Computed values

Within r²SCAN+rVV10, without spin-orbit coupling, averaged at 300 K, over all directions, ZnAlAsS (space group R3m) is found to have a direction-averaged hole mass of 0.53 m0.

Within r²SCAN+rVV10, averaged at 300 K, SrLa2O4 (strontium lanthanum oxide) (space group Fd-3m) is found to have a direction-averaged hole mass of 4.20 m0.

TlTbSe2 (thallium terbium selenide) (space group R-3m) was studied in r²SCAN, averaged at 300 K, over all directions, where its direction-averaged hole mass equals 0.28 m0.

Ra3GeO5 (space group I4/mcm) was studied in r²SCAN, averaged at 300 K, over all directions, where its direction-averaged hole mass equals 1.24 m0.

Within r²SCAN+rVV10, without spin-orbit coupling, averaged at 300 K, over all directions, SrV2O5 (strontium vanadium oxide) (space group Pmmn) is found to have a direction-averaged hole mass of 8.00 m0.

Within r²SCAN+rVV10, without spin-orbit coupling, averaged at 300 K, over all directions, tetragonal KN3 is found to have a direction-averaged hole mass of 1.82 m0.

Within r²SCAN, without spin-orbit coupling, averaged at 300 K, over all directions, Ga2GeS (space group I-42d) is found to have a direction-averaged hole mass of 0.75 m0.

ordered KTe0.5S1.5 (space group P-3) was studied in r²SCAN+rVV10, without spin-orbit coupling, averaged at 300 K, over all directions, where its direction-averaged hole mass equals 2.11 m0.

kyanite (Al2SiO5) was studied in r²SCAN, without spin-orbit coupling, averaged at 300 K, over all directions, where its direction-averaged hole mass equals 2.74 m0.

Within r²SCAN, without spin-orbit coupling, averaged at 300 K, over all directions, Ba3Sn2O7 (barium tin oxide) (space group I4/mmm) is found to have a direction-averaged hole mass of 3.53 m0.

spinel Sc2MgSe4 (space group Fd-3m) was studied in r²SCAN+rVV10, without spin-orbit coupling, averaged at 300 K, over all directions, where its direction-averaged hole mass equals 0.83 m0.

Within r²SCAN+rVV10, averaged at 300 K, NaScTiO4 (sodium scandium titanium oxide) (space group Pmc2_1) is found to have a direction-averaged hole mass of 1.95 m0.

CaB2C6 (space group Fmm2) was studied in r²SCAN, averaged at 300 K, over all directions, where its direction-averaged hole mass equals 0.26 m0.

Within r²SCAN+rVV10, without spin-orbit coupling, averaged at 300 K, over all directions, CdGeAsP (space group I2_12_12_1) is found to have a direction-averaged hole mass of 0.29 m0.

Within r²SCAN, averaged at 300 K, over all directions, ordered Cd0.2Zn0.8O (space group I-4m2) is found to have a direction-averaged hole mass of 1.95 m0.

SiO2 (space group I-42d) was studied in r²SCAN+rVV10, averaged at 300 K, where its direction-averaged hole mass equals 5.47 m0.